RPBE on r2SCAN geometries run on TiSi2 (space group Cmcm), dissolved Co, rich limits set by the pure elements or spontaneous vacancies, ignoring other compounds (remark: the same calculation in r2SCAN missed its lab check; this route is in doubt) finished: activation energy for Ti-vacancy-mediated diffusion at equilibrium under Ti-rich conditions, referenced to the most stable site = 8.88 eV, Q (V_Ti mechanism, equilibrium, Si-rich, from the most stable site) = 5.55 eV
r2SCAN meta-GGA run on titanium carbide TiC (space group Fm-3m), Li impurity, Δμ_i ≤ 0 and vacancy E_f ≥ 0 as the only bounds on the rich limits, no limits from other compounds (remark: this method missed its lab check; this route is in doubt) finished: activation energy for Ti-vacancy-mediated diffusion at equilibrium under Ti-rich conditions, referenced to the most stable site = 9.51 eV, Q (V_Ti mechanism, equilibrium, C-rich, from the most stable site) = 7.90 eV
PBEsol on r2SCAN geometries run on titanium silicide Ti5Si3 (space group P63/mcm), Fe impurity, Δμ_i ≤ 0 and vacancy E_f ≥ 0 as the only bounds on the rich limits, no limits from other compounds (remark: the same calculation in r2SCAN missed its lab check; this route is in doubt) finished: activation energy for Ti-vacancy-mediated diffusion at equilibrium under Ti-rich conditions, referenced to the most stable site = 6.15 eV, Q (V_Ti mechanism, equilibrium, Si-rich, from the most stable site) = 4.33 eV
RPBE on r2SCAN geometries run on TiB2 (space group P6/mmm), dissolved Zr, rich limits set by the pure elements or spontaneous vacancies, ignoring other compounds (remark: the same calculation in r2SCAN missed its lab check; may not be converged with the cell's size; this route is in doubt) finished: activation energy for Ti-vacancy-mediated diffusion at equilibrium under Ti-rich conditions, referenced to the most stable site = 11.04 eV, Q (V_Ti mechanism, equilibrium, B-rich, from the most stable site) = 7.93 eV
RPBE on r2SCAN geometries run on titanium silicide TiSi (space group Pnma), Y impurity, Δμ_i ≤ 0 and vacancy E_f ≥ 0 as the only bounds on the rich limits, no limits from other compounds (remark: the same calculation in r2SCAN missed its lab check) finished: activation energy for Ti-vacancy-mediated diffusion at equilibrium under Ti-rich conditions, referenced to the most stable site = 6.12 eV, Q (V_Ti mechanism, equilibrium, Si-rich, from the most stable site) = 4.64 eV